DFT results

When a Si monovacancy in the vicinity of the Si0.75Ge0.25(110)/SiO2 interface with Si0.75Ge0.25 biaxially strained to the Si lattice parameter (6.7 Å deep in Si0.75Ge0.25 from interface 1, site coordinated by 2 Ge and 2 Si) is calculated with TASK (remark: one site in one model; shallow levels aren't counted), the energetically favoured charge state with E_F at the top of the Si0.75Ge0.25 valence band is 0.00 e and the stable charge state for the Fermi level at the Si0.75Ge0.25 conduction band minimum is -2 e.